Computed values

When FeGa2O6Sn (P1) is calculated with r2SCAN+U, the formation energy relative to the convex hull is 63 meV atom⁻¹, the calculated density is 6.42 g/cc and the SOC-corrected formation energy is -1.918 eV per atom.
We ran r2SCAN+rVV10 shifted to the HSE06 gap on CuFrMgSe2 (Cmme) and found that its energy at which direct absorption first reaches 1 per micrometre is 3.48 eV, its calculated optical absorption onset relative to Eg is 0.22 eV, its energy at which direct absorption first reaches 10 per micrometre is 4.24 eV, its linear absorption coefficient (direct transitions, 589 nm) is 0.00 per μm and its ideal PCE at 0.5 μm absorber thickness (direct transitions only) is 1.6 %.
When AlGeLi3O5 (Pna21) is calculated with r2SCAN, the incompressibility is 85 GPa.
When IrPt2Au (R-3m) is calculated with r2SCAN, the ωp is 5.99 eV, the rms band velocity at the Fermi level is 4.69 ×10⁵ m/s, the product of electrical resistivity ρ and carrier mean free path λ is 7.44 ×10⁻¹⁶ Ω m², the smallest intraband plasma frequency is 4.78 eV, the ωp,max is 6.51 eV and the ρλ along the most favorable axis is 6.23 ×10⁻¹⁶ Ω m².